Simulation summary

Y2SiP (space group Cmcm, No. 63)
functional: r2SCAN
mean Bader effective charge QB of Y: 1.70 e
mean Bader effective charge QB of Si: -1.42 e
mean Bader effective charge QB of P: -1.98 e

iridium(III) sulfate (Ir2(SO4)3) (space group R-3, No. 148)
functional: r2SCAN
mean Bader effective charge QB of Ir: 1.68 e
mean Bader effective charge QB of S: 4.08 e
mean Bader effective charge QB of O: -1.30 e

Y8CTe3S3 (space group R-3m, No. 166)
functional: r2SCAN+rVV10
mean Bader effective charge QB of Y: 1.60 e
mean Bader effective charge QB of C: -2.49 e
mean Bader effective charge QB of Te: -1.54 e
mean Bader effective charge QB of S: -1.89 e

TlTaPS5 (space group C2/m)
functional: r2SCAN+rVV10
mean Bader effective charge QB of Tl: 0.69 e
mean Bader effective charge QB of Ta: 1.88 e
mean Bader effective charge QB of P: 1.64 e
mean Bader effective charge QB of S: -0.84 e

ThAsTe (space group P4/nmm)
functional: r2SCAN+rVV10
mean Bader effective charge QB of Th: 1.95 e
mean Bader effective charge QB of As: -0.88 e
mean Bader effective charge QB of Te: -1.07 e

Cs2ThIBr5 (space group I4mm, No. 107)
functional: r2SCAN+rVV10
mean Bader effective charge QB of Cs: 0.86 e
mean Bader effective charge QB of Th: 2.40 e
mean Bader effective charge QB of I: -0.65 e
mean Bader effective charge QB of Br: -0.70 e

potassium yttrium polyphosphate (KYP4O12) (space group C2/c, No. 15)
functional: r2SCAN
mean Bader effective charge QB of K: 0.90 e
mean Bader effective charge QB of Y: 2.41 e
mean Bader effective charge QB of P: 3.88 e
mean Bader effective charge QB of O: -1.57 e

K3Bi(PO4)2 (space group P2_1/m, No. 11)
functional: r2SCAN
mean Bader effective charge QB of K: 0.87 e
mean Bader effective charge QB of Bi: 2.14 e
mean Bader effective charge QB of P: 3.85 e
mean Bader effective charge QB of O: -1.55 e

Li2UBr6 (space group C2/m)
functional: r2SCAN+U
mean Bader effective charge QB of Li: 0.92 e
mean Bader effective charge QB of U: 2.27 e
mean Bader effective charge QB of Br: -0.68 e

Sr2Ni6B (space group Fm-3m)
functional: r2SCAN
mean Bader effective charge QB of Sr: 1.14 e
mean Bader effective charge QB of Ni: -0.30 e
mean Bader effective charge QB of B: -0.51 e

CaSn2S4 (space group Ama2, No. 40)
functional: r2SCAN+rVV10
mean Bader effective charge QB of Ca: 1.56 e
mean Bader effective charge QB of Sn: 1.33 e
mean Bader effective charge QB of S: -1.05 e

Ti4C2SbSe (space group P-6m2, No. 187)
functional: r2SCAN
mean Bader effective charge QB of Ti: 1.56 e
mean Bader effective charge QB of C: -2.08 e
mean Bader effective charge QB of Sb: -0.92 e
mean Bader effective charge QB of Se: -1.17 e

Sr6N2Te3 (space group R-3c)
functional: r2SCAN+rVV10
mean Bader effective charge QB of Sr: 1.41 e
mean Bader effective charge QB of N: -1.98 e
mean Bader effective charge QB of Te: -1.51 e

HoAu3 (space group Pmmn)
functional: r2SCAN
mean Bader effective charge QB of Ho: 1.77 e
mean Bader effective charge QB of Au: -0.59 e

Sr4PCl5 (space group Immm, No. 71)
functional: r2SCAN+rVV10
mean Bader effective charge QB of Sr: 1.56 e
mean Bader effective charge QB of P: -2.01 e
mean Bader effective charge QB of Cl: -0.84 e

CsScGeBr6 (space group P312)
functional: r2SCAN+rVV10
mean Bader effective charge QB of Cs: 0.88 e
mean Bader effective charge QB of Sc: 1.92 e
mean Bader effective charge QB of Ge: 1.04 e
mean Bader effective charge QB of Br: -0.64 e

YMg7 (space group I4/mmm, No. 139)
functional: r2SCAN
mean Bader effective charge QB of Y: 0.99 e
mean Bader effective charge QB of Mg: -0.14 e

K2SrCeF8 (space group I-4m2, No. 119)
functional: r2SCAN
mean Bader effective charge QB of K: 0.90 e
mean Bader effective charge QB of Sr: 1.74 e
mean Bader effective charge QB of Ce: 2.66 e
mean Bader effective charge QB of F: -0.77 e

La2Co3Ge (space group R-3m)
functional: r2SCAN
mean Bader effective charge QB of La: 1.18 e
mean Bader effective charge QB of Co: -0.44 e
mean Bader effective charge QB of Ge: -1.04 e

RbAc2CoO5 (space group P4/mbm, No. 127)
functional: r2SCAN+U
mean Bader effective charge QB of Rb: 0.82 e
mean Bader effective charge QB of Co: 1.37 e
mean Bader effective charge QB of Ac: 2.23 e
mean Bader effective charge QB of O: -1.33 e

C10H14Cl4N4Zn (space group C2/c, No. 15)
functional: r2SCAN+rVV10
mean Bader effective charge QB of Zn: 1.16 e
mean Bader effective charge QB of C: 0.31 e
mean Bader effective charge QB of N: -1.33 e
mean Bader effective charge QB of H: 0.27 e
mean Bader effective charge QB of Cl: -0.70 e

C11H5AuCl2F5N (space group P-1, No. 2)
functional: r2SCAN+rVV10
mean Bader effective charge QB of N: -1.29 e
mean Bader effective charge QB of H: 0.11 e
mean Bader effective charge QB of Au: 0.82 e
mean Bader effective charge QB of C: 0.37 e
mean Bader effective charge QB of Cl: -0.40 e
mean Bader effective charge QB of F: -0.67 e

Sr2MnNbO6 (space group I4/m, No. 87)
functional: r2SCAN+U
mean Bader effective charge QB of Sr: 1.63 e
mean Bader effective charge QB of Mn: 1.87 e
mean Bader effective charge QB of Nb: 2.82 e
mean Bader effective charge QB of O: -1.33 e

Ba2Sc2(B2O5)(BO3)2 (space group C2/c, No. 15)
functional: r2SCAN
mean Bader effective charge QB of Ba: 1.66 e
mean Bader effective charge QB of Sc: 2.16 e
mean Bader effective charge QB of B: 2.41 e
mean Bader effective charge QB of O: -1.57 e